crystal; symmetry; theory; remark; result
V3BC3; No. 44; r2SCAN+SOC; doubtful: it includes the strain energy of another functional's geometry; ΔEf -0.06 eV/atom
Hf4MoS8Te2; No. 156; HSE; doubtful: it includes the strain energy of another functional's geometry; ΔEf -1.34 eV/atom
Li2Ta2SeO3; No. 156; GGA-PBEsol; -; ΔEf -1.92 eV/atom
ZrTiWTe6; No. 162; DFT-LDA; -; near-Fermi-level density of states (DOS, window half-width ≈ 0.4 eV) 0.545 states/eV per atom